monoclinic AsTe3 (P21/m), nonmagnetic calculation | r2SCAN+rVV10 | volume: 28.9 Å3/atom
orthorhombic barium silicide Ba2Si (Cmcm) | DFT (PBE) | volume: 41.5 Å3/atom
NbCoGa5 (P4/mmm) | BEEF-vdW | volume: 15.9 Å3/atom
SrHg2F6 (Immm) | r2SCAN meta-GGA | volume: 14.9 Å3/atom
cubic intermetallic NpAu2In (Fm-3m) | r2SCAN meta-GGA | volume: 22.1 Å3/atom
trigonal CdSnP2S6 (P-31c) | r2SCAN meta-GGA | volume: 24.5 Å3/atom
tetragonal lithium tungsten sulfide Li2WS4 (I-42m) | r2SCAN+rVV10 | volume: 24.2 Å3/atom
Pt2HgIn (I4/mmm) | DFT (PBE) | volume: 18.0 Å3/atom